| crystal | space group | system | theory | remark | result |
|---|---|---|---|---|---|
| dissociative electron attachment to gas-phase ZrOCl$_{2}$ yielding O⁻ and ZrCl$_{2}$ | - | - | PBE0-D3(BJ)//ωB97X-D3(BJ) | not checked against measurements | thermochemical threshold E$_{th}$(0 K) 6.01 eV |
| a-SiO$_{2}$ slab with 4.1 surface OH per nm² | - | reaction O-H* + MoOF4 → O-MoOF3* + HF at a full inhibitor layer of bis(dimethylamino)dimethylsilane (bound by SiMe2(NMe2)2 + H* → SiC4H12N* + C2H7N; 2.1 per nm²), 1.45 nm² cell | r2SCAN+rVV10 | one patch of a glass that a learned potential made; the slab has a lower form | Bader atomic charge of the Mo atom taking part in the reaction, at the transition state 3.02 e; Bader atomic charge of the F atom taking part in the reaction, at the transition state -0.75 e |
| splitting of chemisorbed MoCl$_{5}$ into adsorbed MoCl$_{4}$ and a chlorine adatom on Si-terminated MoSi$_{2}$(112) with the tetragonal structure | - | - | rev-vdW-DF2 | this method missed its lab check | activation energy from the adsorbed reactant 0.09 eV; transition-state energy relative to the gas-phase reactant -3.40 eV |
| Hf | P6$_{3}$/mmc, no. 194 | N diffusing interstitially, in the fastest direction, nearly isotropic | r2SCAN + harmonic transition-state theory | this method missed its lab check on diffusivities | log10 diffusivity (m²/s, T = 100 °C) -43.9; log10 diffusivity (m²/s, T = 400 °C) -27.0; log10 diffusivity (m²/s, T = 800 °C) -19.2; effective activation energy of diffusivity, −k$_{B}$ d(ln D)/d(1/T), at 400 °C 2.80 eV; base-10 logarithm of the Arrhenius prefactor for diffusion in m²/s at 400 °C -6.0 |
| clean AlN(11-20) | - | neutral Si atom on Al's site, 1.07 nm² cell | r2SCAN+rVV10 | its k-points omit Γ, so the gap may be too wide; the reference has a trapped carrier, so it depends on that one's depth | highest occupied level of the slab (with Si in the top atomic layer, relative to vacuum) -4.21 eV; lowest unoccupied level of the slab (with Si in the top atomic layer, relative to vacuum) -2.24 eV; highest occupied level of the slab (with Si in the second atomic layer, relative to vacuum) -3.36 eV; lowest unoccupied level of the slab (with Si in the second atomic layer, relative to vacuum) -2.43 eV |
| elementary step SiBrI$_{2}$* + * → SiI$_{2}$* + Br* on NbSi$_{2}$(10-12) with Si termination | - | - | RPBE//rev-vdW-DF2 | - | activation energy from the adsorbed reactant 0.29 eV |
| anatase TiO$_{2}$ co-doped with 1 V on Ti and 1 N on O sites per 8 formula units | - | lowest arrangement found, stress-free, space group Cm, the ideal anatase cell's axes a ≤ b, single domain at 0 K and fixed strain | LDA | the same calculation in r2SCAN+rVV10 missed its lab check | minimum eigenvalue of the total (electronic + ionic) dielectric tensor 27.4; median eigenvalue of the static permittivity tensor ε$_{s}$ 49.9; largest principal component of the total (electronic + ionic) static dielectric tensor 50.4 |
| W(110) (clean surface) | - | reaction Mo(NMe2)4 → Mo(NMe2)3* + NMe2* (Mo(NMe2)4 = tetrakis(dimethylamido)molybdenum) at a full inhibitor layer of bis(dimethylamino)dimethylsilane (bound by SiMe2(NMe2)2 → SiC4H12N* + C2H6N*; 1.3 per nm²), 1.48 nm² cell | r2SCAN+rVV10 | not checked against measurements; a product has no bond to the surface, and might desorb; the inhibitors move aside, over an unknown barrier | reaction energy with the products still adsorbed, referenced to the separated reactants 0.65 eV |
| O-covered Ir(111) (0.25 ML, fcc sites, 2×2) | - | F atom (bonded to W, and to Ir of the surface; one of 2 alike) of intact adsorbed WF6, coverage 0.98 per nm² | r2SCAN ΔSCF on r2SCAN+rVV10 geometries | not checked against measurements; partly dissociated, with a bond stretched by over 18%; a bond of the surface opens | ΔE$_{B}$(F 1s) relative to W-bonded F in WF$_{6}$ gas with the surface's pre-adsorption work function added -4.57 eV; initial-state part of BE(F 1s) + Φ(adsorbate-free surface) − BE(1s of W-bonded F in WF$_{6}$ gas) -1.73 eV; final-state component ΔE$_{final}$ of the F 1s shift from F bonded to W in WF$_{6}$ gas, after addition of the work function of the surface without adsorbate -2.84 eV |
| NF$_{3}$ on hydroxylated monoclinic HfO$_{2}$(-111) with 2.3 terminal and 2.3 bridging OH per nm² | - | coverage 0.76 per nm², intact | HSE06-D3//r2SCAN+rVV10 | not checked against measurements; at best metastable, as a reacted form is lower in r2SCAN+rVV10 | adsorption energy (negative if bound) -0.37 eV |
| bare AlN(10-10) surface | - | surface N atom (bonded to 3 Al, and to Mo of the adsorbate; 0.1 Å above the adsorbate-free surface's top heavy atom) beside reacted MoO2Cl2 (split into ClMoO2 (on Al and N) and Cl (on Al)), coverage 1.08 per nm² | r2SCAN on r2SCAN+rVV10 geometries | other products may be lower | Bader effective charge of nitrogen in the ground state -2.13 e; Bader charge on N in the core-hole state, including the charge of the hole -1.66 e |
| layered hexagonal (held flat) Al0.67Sc0.33N with Ga on 50% of the cation sites | - | stress-free, one quasi-random Ga24Sc16Al8N48 cell | r2SCAN+rVV10 | the same calculation in HSE06 missed its lab check | calculated E$_{gap}$ (counting any defect levels) 2.21 eV |
| bond scission in a free Nb(SH)$_{3}$ molecule to form Nb(SH)$_{2}$ and SH | - | - | B2GP-PLYP-D3(BJ)//ωB97X-D3(BJ) | not checked against measurements; the neutral has a lower form | bond dissociation energy (BDE) at 0 K 3.60 eV |
| low-density amorphous structure of InGaZnO$_{4}$ at 5.24 grams per cubic centimetre | - | O atom (bonded to 2 Ga and 1 Zn at 1.83 to 1.96 Å), defect-free, quenched sample 7 | r2SCAN | such values missed their lab check; a learned potential made the glass | ¹⁷O QCC (C_Q) 5.02 MHz; η$_{Q}$ 0.70 |
| SiClCH3* dissociation to CH3* and SiCl* on the Si termination of ZrSi2(021) (c < a < b setting) | - | - | optB88-vdW//rev-vdW-DF2 | not checked against measurements | reaction energy at infinite separation of the adsorbed species -0.45 eV |
| F in place of one Si atom in the top plane of the Si-terminated Mo3Si(110) surface | - | F relaxes off the site | r2SCAN+rVV10 on rescaled rev-vdW-DF2 geometries | the same calculation in rev-vdW-DF2 missed its lab check on pure metals | substitution energy ΔE$_{sub}$ (F source: HF gas minus 0.5 H$_{2}$, Si sink: solid Si) 1.24 eV; energy of the impurity at this site relative to the same kind of site 3.2 Å deep (negative means more stable here) -3.73 eV |
| reaction Ir(acac)(CO)2* → Ir(CO)2* + acac* on Si-terminated IrSi(011) (axes b < a < c) | - | acac: acetylacetonate | rev-vdW-DF2 | this method puts whole depositions too far uphill | reaction energy at infinite separation of the adsorbed species -1.32 eV |
| pseudomorphic Mg overlayer on Hf(0001) | - | - | PBEsol | the same calculation in r2SCAN+rVV10 missed its lab check on wetting | film growth energy per atom for ML 1 with unstrained bulk metal as the reference (negative sign = wetting) -0.45 eV; formation energy per atom of monolayer 2 relative to the unstrained bulk metal -0.10 eV; formation energy per atom of monolayer 3 relative to the unstrained bulk metal -0.05 eV; formation energy of the first monolayer per unit area, from the bulk metal and the bare substrate -0.83 J/m^2; monolayer binding energy per adatom, relative to atoms in vacuum, for the first ML (> 0 if bound) 2.16 eV; energy per film atom to move the first monolayer from on top of the substrate to just below its top layer 0.93 eV |
| reaction 4/3 CoAl(s) + CoCp(CO)2(g) → 2/3 Al2O3(s) + 7/3 Co(s) + 23/4 C(s) + 5/4 CH4(g) | - | - | rev-vdW-DF2 | this method missed its lab check, putting depositions too far uphill | reaction energy without zero-point or thermal corrections -8.32 eV; ΔG at 200 °C with each gas at 1 bar -7.83 eV; ΔG at 300 °C with each gas at 1 bar -7.73 eV; ΔG at 400 °C with each gas at 1 bar -7.62 eV |
| amorphous mixed oxide of indium, gallium and zinc in the atomic proportions 2:1:2 | - | O atom (neighbours Zn at 1.93 Å (which has 4 O), In at 2.09 Å (5 O), In at 2.14 Å (6 O); 2.01 Å from the defect) at an O vacancy (charge +2; the missing O was bonded to 2 In and 2 Zn; nearest metals Zn at 1.8 Å, In at 2.3 Å, Zn at 2.9 Å, In at 2.9 Å and Zn at 3.2 Å) | r2SCAN ΔSCF | not checked against measurements; a learned potential made the glass; without the cell's charged background, about 0.2 eV higher per unit of positive charge | O 1s BE shift vs. mean O BE of the defect-free film -0.34 eV |
| the gas-phase reaction AlH2(hmds) → AlH2 + hmds | - | hmds: bis(trimethylsilyl)amido | PBE0-D3(BJ) | - | Al-L bond length in the reactant (L = leaving ligand, bound through N) 1.791 Å; total Wiberg-Mayer bond index to the leaving ligand 0.88; relaxed bond force constant k$_{relaxed}$ for the bond that dissociates 340 N/m; net charge on the dissociating ligand in the undissociated reactant from Bader analysis -0.81 e; vertical electronic dissociation energy (unrelaxed fragments) 470 kJ/mol |
| Si-Si bond cleavage in SiH(OSiH$_{3}$)(SiH$_{3}$)-SiH$_{3}$ (a cluster model of the native oxide on silicon) by HF$_{2}$⁻ in aqueous solution | - | 3 further explicit waters, etchant at 1 mol/L, associative path | r2SCAN-D4/SMD//B3LYP-D4 | this method missed its lab check; the change with temperature is unreliable; rough, as its top isn't a saddle | log10 of the reaction rate per bond in 1/s from the Eyring equation at 80 °C with 1 M etchant -0.5 |
| bare Mo(110) | - | ordered monolayer of the phosphonic acid C12H11O3P (R-PO(OH)2 → RPO3H* + ½ H2, R = biphenyl-4-yl) | BEEF-vdW on rev-vdW-DF2 geometries | not checked against measurements; a small difference, which magnifies errors | incremental reaction energy per added molecule (3.58 → 4.09 nm⁻², negative if exothermic) -3.1 eV; incremental reaction energy per added molecule (4.09 → 4.77 nm⁻², negative if exothermic) -2.9 eV |
| a regular O atom near the interface of amorphous HfO2 on amorphous InGaZn4O7 | - | 5.5 Å into the amorphous HfO2 from interface 2, total charge +1, reaction: among the atoms of O-H, a step that breaks O-H, O-Hf, Hf-H and Hf-O and forms Ga-O, O-Hf, O-Hf, Hf-O, Hf-O, Hf-O and O-H | r2SCAN + harmonic transition-state theory | one path at one site in one model; a more direct path may be much lower; only H's modes are counted, with one too many at the saddle; no tunnelling; not checked against measurements | factor by which the forward reaction is faster with hydrogen than with deuterium at 125 °C 0.9; factor by which the forward reaction is faster with hydrogen than with deuterium at 400 °C 0.9; k$_{r}$,H/k$_{r}$,D at 125 °C 1.1; k$_{r}$,H/k$_{r}$,D at 400 °C 1.1 |
| cubic SrTiO$_{3}$ | Pm-3m, no. 221 | point defect Ge$_\text{Sr}$ | r2SCAN with HSE06 band edges | a further charge may be stable | highest stable charge q 2 e; lowest stable defect charge state 0.00 e |
| zinc-blende InAs | - | point defect Ga$_\text{In}$, neutral | PBEsol (partly with r2SCAN force constants) + T-matrix and Boltzmann transport | the same calculation in r2SCAN missed its lab check; the host's gap nearly or wholly closes in this functional | κ$_{L}$ at room temperature with 1 × 10¹⁷ defects/cm³ 20.8 W m-1 K-1; lattice thermal conductivity (LTC) with 1 × 10^18 defects/cm^3 at room temperature 20.7 W m-1 K-1; k$_{L}$ (300 K, defect conc. 1e19 cm⁻³) 20.2 W m-1 K-1; κ$_{L}$ at room temperature with 1 × 10²⁰ defects/cm³ 17.1 W m-1 K-1; lattice part of the thermal conductivity at room temperature with 1 × 10²¹ defects per cm³ 10.1 W m-1 K-1 |
| V2N | P-31m | Co migration by the interstitial mechanism | PBEsol on r2SCAN geometries | not checked against measurements | migration energy in the (001) plane 1.77 eV; 3D migration barrier 2.15 eV; dissolution energy of Co at the rate-limiting saddle point (reference: bulk cobalt) 5.06 eV |
| c-Si | - | point defect Si$_\text{i}$, charge +1, spin 1/2, about C3v symmetry, nucleus: Si with 6 Si at 2.41 to 2.53 Å, part of the defect and with the most spin | HSE06 | this charge is never the stable one; the isotropic part lacks core polarization | ²⁹Si a$_{iso}$ -83.6 MHz; A$_{dip}$(²⁹Si) (A∥ = A$_{iso}$ + 2A_dip) -29.7 MHz |
| hydrogen interstitial (H_i) in a-In-Ga-Zn-O with In:Ga:Zn = 1:4:1 | - | mean over sites | r2SCAN | a learned potential made the glass; not checked against measurements; in r2SCAN it would probably ionise first at some sites | easiest single-hop barrier for hydrogen migration among the metal cations, charge state -1 0.89 eV |
| PtAl | P2$_{1}$3, no. 198 | isolated 0.69 nm thick (110) slab, 12 atomic layers, both faces Al-terminated and cut 0.65 Å above the next Al/Pt layer, 300 K, current along [001], by projection on atomic spheres | r2SCAN | - | G$_{layer}$/G$_{total}$ (ballistic, layer 1 from the top, Al) 2.8 %; fraction of the ballistic conductance carried by layer 2 from the top (Al/Pt) 12.5 %; G$_{layer}$/G$_{total}$ (ballistic, layer 3 from the top, Pt) 13.7 %; G$_{layer}$/G$_{total}$ (ballistic, layer 4 from the top, Pt) 11.2 %; fraction of the ballistic conductance carried by layer 5 from the top (Al/Pt) 10.2 %; G$_{layer}$/G$_{total}$ (ballistic, layer 6 from the top, Al) 1.4 % |
| W(001)/o-Hf$_{0.5}$Zr$_{0.5}$O$_{2}$/W(001) capacitor with an excess of 6.0 O/nm² | - | O atom (bonded to 1 Al at 1.80 Å, 1 W at 2.01 Å and 1 Zr at 2.20 Å; bonded to the added Al; 1.9 Å into the orthorhombic Hf0.5Zr0.5O2 from the electrode's outer plane that the polarization points towards) at Al on Zr's site (3.1 Å into the orthorhombic Hf0.5Zr0.5O2 from the electrode's outer plane that the polarization points towards) in a stack | r2SCAN ΔSCF | atoms' shifts narrowly missed their lab check; one small model of the interface; the stack has a lower, rebuilt form | E$_{B}$(O 1s, with defect) − E$_{B}$(O 1s, same atom without defect) -0.78 eV |
| CaCu5-type SrCu$_{5}$ | - | - | r2SCAN | not checked against measurements | open Fermi surface sheets as a percentage of total Fermi surface area 77 %; S$_{h}$,closed/S$_{FS}$ (area ratio, closed hole pockets to total Fermi surface) 6 %; relative Fermi surface area of closed electron-like pockets 17 % |